Relaxed structures from a DFT study of the gas-phase protolysis AlF3 + CH3CH2OH → Al(CH3CH2O)F2 + HF

They can include metastable forms and fragments. Learned potentials proposed many of the starting structures.

A free molecule (1 Al, 2 C, 2 F, 5 H and 1 O atoms, singlet), relaxed in ωB97X-D3(BJ):
11
pbc="F F F"
Al -0.976 -1.781 -0.001
C 0.899 0.919 0.504
H 1.795 0.289 0.384
H 0.369 0.604 1.419
H 1.23 1.96 0.645
C -0.002 0.803 -0.715
H -0.888 1.453 -0.597
H 0.532 1.146 -1.617
O -0.426 -0.528 -0.952
F -1.257 -1.622 1.614
F -1.275 -3.244 -0.683

The reactants' complex (1 Al, 2 C, 3 F, 6 H and 1 O atoms, singlet), relaxed in ωB97X-D3(BJ):
13
pbc="F F F"
Al -1.526 -1.089 -0.216
F -0.727 -2.44 0.313
F -2.068 -0.069 0.983
F -2.48 -1.221 -1.573
C 1.269 0.224 0.894
H 1.906 -0.593 0.527
H 1.893 0.934 1.458
H 0.521 -0.191 1.585
C 0.608 0.954 -0.252
H 1.348 1.387 -0.942
H -0.075 1.74 0.104
O -0.175 -0.01 -1.026
H -0.495 0.374 -1.855
